hybrid DFT (HSE06) gives C on Si's site near the interface of nitrided SiO2 on the polar faces of 4H-SiC (1.9 Å into the amorphous SiO2 from interface 2, the C face, (000-1), of 4H-SiC against nitrided SiO2, at a site bonded to 4 O) (remark: one site in one model; this method missed its lab check) an A_iso(C-13) at the site of maximum spin density, q = +1 of 120.1 MHz.